DFT results

With PBEsol+D4, we obtain for MgSe (P42/mnm) (+1.6% biaxial strain in the (100) plane, other dimensions held) (remark: without LO-TO splitting) a highest zone-center phonon of 301 cm-1. Calculations on NaRb2TlCl6 (R-3) with hybrid DFT (HSE06) (remark: without LO-TO splitting) yield a highest zone-center phonon of 268 cm-1. Calculations on RhAl3 (Cmcm) with DFT (r2SCAN) (remark: without LO-TO splitting) yield a highest zone-center phonon of 400 cm-1. Calculations on BAl4As4Sb (Imm2) with DFT (r2SCAN) (remark: without LO-TO splitting) yield a highest zone-center phonon of 562 cm-1. With DFT (r2SCAN), we obtain for Co2RuSi2 (I4/mmm) (-1% biaxial strain in the (001) plane) (remark: without LO-TO splitting) a highest zone-center phonon of 529 cm-1. Calculations on ordered Cs0.5Rb0.5Li2As0.5P0.5 (Pmm2) with DFT (r2SCAN) (remark: without LO-TO splitting) yield a highest zone-center phonon of 461 cm-1. With DFT (r2SCAN), we obtain for CoB (Cmcm) (remark: without LO-TO splitting) a highest zone-center phonon of 717 cm-1. Calculations on HfV2N (P4/nmm) with DFT (r2SCAN) (remark: without LO-TO splitting) yield a highest zone-center phonon of 524 cm-1. Calculations on Al2C (P-3m1) with HSE06+D3(BJ) (remark: without LO-TO splitting) yield a highest zone-center phonon of 645 cm-1. Calculations on ordered Mg0.2Zn0.8Se0.6Te0.4 (R3m) (+2% (0001) biaxial strain) with DFT (r2SCAN) (remark: without LO-TO splitting) yield a highest zone-center phonon of 303 cm-1. With SevenNet-0 (machine-learned potential), we obtain for Cs3AgTe (P6_3/m) (uniaxially strained by -0.5% along [0001]) (remark: without LO-TO splitting) a highest zone-center phonon of 185 cm-1. As measured, unstrained Ga2O3 (β, C2/m) has a highest zone-centre phonon of 763 cm⁻¹ (298 K, Ag(10), highest Raman-active mode). With MACE-MPA-0 (machine-learned potential), we obtain for Ga2O3 (Pbcn) (ε_biax = +1% in the (010) plane, all other strains zero) (remark: without LO-TO splitting) a highest zone-center phonon of 658 cm-1. With AM05, we obtain for NiCu (Pm-3m) (remark: without LO-TO splitting) a highest zone-center phonon of 277 cm-1. Calculations on Sr4GeS5 (I4) with PET-OMat-S (machine-learned potential) (remark: without LO-TO splitting) yield a highest zone-center phonon of 260 cm-1. Calculations on ordered Hg0.2Zn0.8S0.2Se0.8 (R3m) (-1% (10-10) biaxial strain) with hybrid DFT (HSE06) (remark: without LO-TO splitting) yield a highest zone-center phonon of 320 cm-1. Calculations on Ag2ZnPbO4 (I-4) with SevenNet-0 (machine-learned potential) (remark: without LO-TO splitting) yield a highest zone-center phonon of 489 cm-1. Calculations on GdCuOSe (P4/nmm) (uniaxially strained by +1.5% along [100]) with MACE-MPA-0 (machine-learned potential) (remark: without LO-TO splitting) yield a highest zone-center phonon of 467 cm-1. Calculations on δ′-Ti2N (I4_1/amd) (+2% (001) biaxial strain) with DFT-LDA (remark: without LO-TO splitting) yield a highest zone-center phonon of 680 cm-1. With hybrid DFT (HSE06), we obtain for Pt5Ga (Cmmm) (remark: without LO-TO splitting) a highest zone-center phonon of 194 cm-1. Calculations on Sc3InAl2N6 (P3m1) with DFT (PBEsol) (remark: without LO-TO splitting) yield a highest zone-center phonon of 700 cm-1. Calculations on SrPd2Sn2 (I4/mmm) with rev-vdW-DF2 (remark: without LO-TO splitting) yield a highest zone-center phonon of 175 cm-1. With MACE-MPA-0 (machine-learned potential), we obtain for ScTiP2 (R-3m) (external pressure of 20 GPa) (remark: without LO-TO splitting) a highest zone-center phonon of 421 cm-1. Calculations on Au4Mg3In5 (P-43m) with DFT (r2SCAN) (remark: without LO-TO splitting) yield a highest zone-center phonon of 215 cm-1. Calculations on ordered Ba0.5Ca0.5ZnGe (P-3m1) with DFT (r2SCAN) (remark: without LO-TO splitting) yield a highest zone-center phonon of 213 cm-1. With rVV10, we obtain for ClF (P2_1/c) (external pressure of 6 GPa) (remark: without LO-TO splitting) a highest zone-center phonon of 612 cm-1. With hybrid DFT (HSE06), we obtain for LaY2NC2 (P-3m1) (remark: without LO-TO splitting) a highest zone-center phonon of 481 cm-1. Calculations on ordered Mg0.25Cd0.25Hg0.5S (Cm) with DFT (PBEsol) (remark: without LO-TO splitting) yield a highest zone-center phonon of 333 cm-1. Calculations on BaPtZnIn (R3m) (uniaxial strain ∥ [0001]: +1.5%, transverse dimensions constant) with DFT (r2SCAN) (remark: without LO-TO splitting) yield a highest zone-center phonon of 182 cm-1. Calculations on NbVAl (Imma) with DFT (PBEsol) (remark: without LO-TO splitting) yield a highest zone-center phonon of 504 cm-1. With DFT (PBEsol), we obtain for Zr2AgCd (P4/mmm) (constrained to the Zr2AgZn lattice) (remark: without LO-TO splitting) a highest zone-center phonon of 204 cm-1. Calculations on wolframite-type ScNbO4 (P2/c) (+2% (001) biaxial strain) with DFT (PBEsol) (remark: without LO-TO splitting) yield a highest zone-center phonon of 787 cm-1. With DFT (PBEsol), we obtain for MgZnO2 (P63mc) (remark: without LO-TO splitting) a highest zone-center phonon of 632 cm-1.